DFT results

KAu3In4 (C2/m), spin-orbit: if heavy / Eliashberg theory (on r2SCAN's linear response, with PBEsol's spin-orbit correction) / superconducting transition temperature from isotropic Eliashberg theory 1.6 K / anisotropic Eliashberg Tc with the r2SCAN functional (incl. SOC correction, if any) 1.7 K / electron-phonon coupling parameter λel-ph 0.79 / α²F-weighted log-average phonon energy from r2SCAN, including any correction for SOC 4.5 meV / r2SCAN electronic specific heat coefficient γ, including any spin-orbit correction 11.94 mJ/(mol K²) / intrinsic London penetration depth from r²SCAN, with any correction for spin-orbit coupling 50 nm
sigma-phase RhNb2 / DFT (r2SCAN) / elastic shear modulus 87 GPa / E-modulus 232 GPa
CaRh3Ge7 (R-3c), (11-23) surface / r2SCAN+rVV10 / vacuum work function 4.18 eV
NiAsO3 (No. 14), temperature: 300 / DFT-PBEsol (remark: without scattering by spins) / largest eigenvalue of the κl tensor at room temperature (Peierls–Boltzmann equation, DFT-PBEsol) 2.00 W/m·K / κl,avg (300 K, isotopically pure, BTE, PBEsol) 1.72 W/m·K / lattice thermal conductivity along the a axis at room temperature from the Boltzmann transport equation with the PBEsol functional 1.76 W/m·K / PBEsol phonon thermal conductivity in the b direction at room temperature from Boltzmann transport theory 1.45 W/m·K / κL along the c axis at room temperature from the phonon BTE with PBEsol 2.00 W/m·K
D03 W3Ta, (110)-oriented surface / DFT (r2SCAN) / surface energy σ 3.38 J/m^2
scandium oxysulfide (No. 194) / r2SCAN+rVV10 / elastic shear modulus 77 GPa / E-modulus 198 GPa
Sr2O(CN2) (C2/c) / rev-vdW-DF2 / magnetization M 0.00 μ_B/atom
ilmenite lithium niobate / HSE06+D3 / computed energy band gap 5.60 eV [observed: LiNbO3 (R3c): band gap 4.0 eV (approximate)]
Fe2Co5Ge (Pbam) / DFT (r2SCAN) / maximum on-site magnetic moment 3.01 Bohr magnetons / magnetization 1.76 T / absolute spin polarisation at the Fermi level 47 % / energy change from FM to the most stable non-FM ordering 146 meV per magnetic atom
Li3AlH6 (R-3), (11-20) surface / r2SCAN+rVV10 / surface energy σ 0.53 J/m^2
cubic Sn3Y / DFT (r2SCAN) / volume per atom 25.9 Å^3/atom
Ti3SiN2 (No. 194) / DFT (r2SCAN) / r2SCAN pairing gap variation over the Fermi surface, with spin-orbit correction if any 61 % / intrinsic London penetration depth from r²SCAN, with any correction for spin-orbit coupling 77 nm / intrinsic coherence length ξ0 (r²SCAN, SOC-corrected where applicable) 103 nm / r2SCAN λ⟨ω²⟩ with spin-orbit correction where applied 922 meV² / ωln 33.0 meV